DFT results

* NaTaSe3 in R3c: HSE06 hybrid DFT theoretical smallest direct gap 1.094 eV